Simulation summary

1. Co2Ge (Pnma), spins ferromagnetic: HSE06 magnetic moment 0.85 Bohr magnetons per atom